Calculated properties

PBE gives BaMg2N2 in P2/m a density of states within about 0.2 eV of the Fermi level of 0.246 states/eV per atom.
PBEsol gives C15 HfZn2 (remark: doubtful) a density of states within about 0.4 eV of the Fermi level of 0.893 states/eV per atom.
r²SCAN+rVV10 predicts that a 2D sheet of poitevinite (H2CuSO5) (2 monolayers) has a largest spin moment on one atom of 0.686 μB.
r²SCAN+rVV10 gives a sheet of Bi4SSeTe4 in C2/m (1 layer) an ionization potential of 5.63 eV.
rev-vdW-DF2 predicts that the (100) surface of SnPb2CGe2 in I-4m2 (6.2 Å film) (remark: doubtful: it includes the strain energy of another functional's geometry) has a surface energy of 0.30 J/m².
LDA gives an ordered Hf0.5Ti0.5N(110) slab in P4/mmm (slab thickness = 8.8 Å) a work function of 2.73 eV.
PBEsol predicts that GaAlNAs in P3m1 has a lattice constant a of 3.566 Å, a lattice constant c of 5.988 Å, a density of 4.674 g/cm³, a mean distance to the nearest neighbour of 2.060 Å and a shortest distance between two atoms of 1.881 Å.
r2SCAN gives L12 FePd3 in Pm-3m a density of states within about 0.4 eV of the Fermi level of 0.753 states/eV per atom, a spin polarisation near the Fermi level of -45.61 % and a largest spin moment on one atom of 3.505 μB. Experiment gives it an ordered moment of 2.7 μB (Cu3Au type, for Fe).
LDA predicts that S_Ni^0 in NiCo2S4 (nickel cobalt sulfide) in I41/amd (28-atom supercell, elemental reference states) (remark: doubtful: it includes the strain energy of another functional's geometry) has a defect formation energy of 2.64 eV.
PET-MAD-S 1.6+D3(BJ) (machine-learned potential) gives a 2D sheet of ordered Hf0.5Zr0.5S2 an energy of formation of -1.82 eV per atom.
PET-OMat-S (machine-learned potential) predicts that HfSiC2 in P3m1 (remark: doubtful: the cell is unstable against strain in DFT) has a bulk modulus of 162 GPa.
optB88-vdW predicts that a sheet of GaAsP2Se6 in R3 (2 layers) has an ionization potential of 5.33 eV.
PBE gives TiPtGe2 in Pmn21 (remark: doubtful: it includes the strain energy of another functional's geometry) an energy of formation of -0.48 eV per atom.
PBEsol predicts that a Ti2MoAl(110) slab in Fm-3m (slab thickness = 6.7 Å) has a mean distance to the nearest neighbour of 2.654 Å, a distance between the film's outermost nuclei of 4.442 Å and a shortest distance between two atoms of 2.577 Å.
HSE06 predicts that InBGaAl2P5 in R3m has a theoretical band gap of 0.91 eV.
RPBE gives Si4Ge3C in P-43m (remark: doubtful: it includes the strain energy of another functional's geometry) an energy of formation of 0.23 eV per atom.
PBE gives TlIn in R-3m a volume of 28.9 Å³ per atom.
r²SCAN+D3(BJ)-ATM gives La substituting for Zr in anatase-type ZrO2 in I41/amd (1 in 18) a net spin moment of the cell of 1 μB and a largest spin moment on one atom of 0.119 μB.
PBE gives a Ti3CoPd2Ge3(010) slab in Amm2 (slab thickness = 22.9 Å) a density of states within about 0.2 eV of the Fermi level of 0.774 states/eV per atom.
PBE gives LiNbS3 in R3c (remark: doubtful: the cell is unstable against strain in DFT) an elastic constant C11 of 78.17 GPa, an elastic constant C12 of 30.75 GPa, an elastic constant C13 of 28.72 GPa, an elastic constant C33 of 77.54 GPa and an elastic constant C44 of -3.70 GPa.
LDA predicts that v_S^0 (next to 2 Hf and 1 Nb) in a sheet of HfNbS4 (in-plane strain εxx = εyy = +1%, 36 atoms per cell, elemental reference states) (remark: doubtful: it includes the strain energy of another functional's geometry) has a defect formation energy of 2.69 eV.
PBEsol predicts that Zn substituting for Cu in TiCuAl4 in I4/mmm (1 in 4) (remark: doubtful) has a density of states within about 0.4 eV of the Fermi level of 0.699 states/eV per atom.
r2SCAN gives a PtNiSi2(100) slab in Pmn21 (slab thickness = 7.0 Å) a work function of 4.92 eV.
GLLB-SC gives MgPb4SnSe6 in P2/m a hole mass (harmonic mean over directions) of 0.120 m_e.
PBE predicts that Ba2ScTaS6 in R-3 has an energy of formation of -1.71 eV per atom.
HSE06@PBE predicts that the (100) surface plane of matlockite (PbFCl) (slab thickness = 4.1 Å) has an ionization potential of 7.80 eV.
PBE predicts that a CoCu2(100) slab in I4/mmm (slab thickness = 4.9 Å) has a theoretical band gap of 0.00 eV.
PBEsol gives Au4Ga2Sn4BiSb in P-42m (remark: doubtful) a density of states within about 0.4 eV of the Fermi level of 0.496 states/eV per atom.
PET-OMat-S+D3(BJ) (machine-learned potential) gives ordered AlSb0.5As0.5 in P-4m2 a volume of 25.8 Å³ per atom.
PBEsol predicts that a tetragonal zirconium trialuminide(100) slab (slab thickness = 4.0 Å) has a mean distance to the nearest neighbour of 2.719 Å, a distance between the film's outermost nuclei of 2.979 Å and a shortest distance between two atoms of 2.596 Å.
PBEsol gives v_Ti^0 (5-fold site) in Ba2YTi3O8 in P4/mmm (28-atom supercell, elemental reference states) (remark: doubtful: it includes the strain energy of another functional's geometry) a defect formation energy of 2.55 eV.
LDA gives Mn substituting for Si in Sn4SiGe3 in P3m1 (under +3% of biaxial strain in the (0001) plane (on the ordered crystal's own axes), 1 in 4) a density of states within about 0.4 eV of the Fermi level of 0.236 states/eV per atom, a spin polarisation near the Fermi level of 4.46 %, a net spin moment of the cell of 3.566 μB and a largest spin moment on one atom of 3.720 μB.